DFT results

compound & case & functional & remark & slab KE at t = 93 fs [eV] & slab KE at t = 514.3 fs [eV] \\
\hline
adsorbate-free Cu(111) & one impact of a neutral 25 eV O atom, normal incidence, impact parameters 0.71 and 1.90 Å to two top-layer Cu atoms, slab at 0 K, depth measured from the topmost host atom, positive inward & r2SCAN molecular dynamics & the total energy wasn't well conserved; one trajectory, not a mean & 4.83 & 3.54 \\